Simulation summary

FePtNi (space group Imm2) by EAM (force field) (remark: without LO-TO splitting) → highest phonon wavenumber at q = 0 (without LO–TO splitting) 259 cm^-1
Cu2GaInO4 (space group P-3m1) by MACE-MPA-0 (machine-learned potential) (remark: without LO-TO splitting) → highest phonon wavenumber at q = 0 (without LO–TO splitting) 658 cm^-1